| formula | symmetry | system | functional | remark | result |
|---|---|---|---|---|---|
| BaCu2GeSe4 | P3_121, No. 152 | La dopant on a Ba site (La_Ba) | r2SCAN+rVV10 with HSE06 band edges | - | (0/+1) level relative to the valence band maximum 1.66 eV; (0/+1) level's depth below the conduction band minimum 0.01 eV |
| Ba2BN2F | Pnma, No. 62 | H interstitial defect (H_i) | hybrid DFT (HSE06) | - | (−1/+1) level relative to the valence band maximum 2.29 eV; (−1/+1) level's depth below the conduction band minimum 1.40 eV |
| SrCaZnP2 (strontium calcium zinc phosphide) | Cmc2_1, No. 36 | Li dopant on a Sr site (Li_Sr) | r2SCAN with HSE06 band edges | - | (−1/0) level relative to the valence band maximum 0.02 eV; (−1/0) level's depth below the conduction band minimum 0.98 eV |
| quartz (SiO2) | P3_221, No. 154 | Na interstitial defect (Na_i) | r2SCAN with HSE06 band edges | further charges may be stable | (0/+1) level relative to the valence band maximum 6.30 eV; (0/+1) level's depth below the conduction band minimum 1.48 eV |